Calculated properties

## F$_5$PdRb$_2$ (space group P4/mmm), at 5 GPa
PBEsol results
cell volume per atom: 16.3 Å³ per atom

## Al$_3$Rh (space group Cmcm)
r²SCAN results
cell volume per atom: 14.8 Å³ per atom